Calculated properties

With r2SCAN+rVV10, we obtain for a surface Rh atom (bonded to 9 Rh, and to N and Hf of the adsorbate; 0.2 Å above the adsorbate-free surface's top heavy atom; one of 3 alike) beside intact adsorbed Hf(NMe2)4 on clean Rh(111) (coverage = 1.01/nm2) a smallest bonded Rh–Rh distance of 2.65 Å, a longest Rh–Rh bond length of 2.83 Å, a substrate–adsorbate bond distance d(Rh–N) of 2.17 Å and a substrate–adsorbate bond distance d(Rh–Hf) of 2.82 Å.